First-principles data

CuCd<sub>2</sub>GaSe<sub>4</sub> (I-42m, No. 121), (001) surface plane, outermost layer a half-occupied layer of Cd, subsurface 2 Se, from the bulk band edges
functional: HSE06 hybrid DFT
VBM depth below vacuum: 5.4 eV